| compound | symmetry | system | functional | remark | result |
|---|---|---|---|---|---|
| InSc₂Al₄N₇ | R3m | +1% biaxial strain in the (0001) plane | BEEF-vdW | - | theoretical smallest direct gap 1.706 eV |
| CrCu₄Rh₂Pd | P4̄m2 | - | DFT-PBEsol | - | enthalpy of formation 0.05 eV/atom |
| WCrPd₄ | P4/mmm | - | PET-OMat-S (machine-learned potential) | not the ground state | lowest optical phonon frequency at Γ (imaginary shown as negative) 62.81 cm-1 |
| MgMnSe₂ | P4̄m2 | at 6 GPa | DFT (LDA) | - | net magnetization 1.25 Bohr magnetons per atom |